Calculated properties

Q: What does HSE06@PBE give for silicon(IV) oxide (Fddd) (+2.4% uniaxial strain along [001])?
A: The calculated band-gap energy is 7.48 eV.
As measured, unstrained SiO2 (phase not stated) has a band gap of 9.0 eV (indirect).

Task: estimate the r²SCAN result for Ti2IrPdSi4 (Pm) (+1.5% uniaxial strain along [010]).
Answer: maximum distance from Ir to its first-shell neighbors 2.645 angstrom and strain averaged over the two transverse directions -0.701 %

Q: What does rigid-ion Morse (force field) give for SnSi₂O₆ (C222) (at 7.5 GPa) (remark: doubtful: it relaxed to a cell whose proportions differ from the given one's by over 8%)?
A: The volume is 15.7 Å³/atom.

Task: estimate the r2SCAN+rVV10 result for WZr₃Ge₃Si₅ (P2).
Answer: near-Fermi-level density of states (DOS, window half-width ≈ 0.4 eV) 0.262 states/eV per atom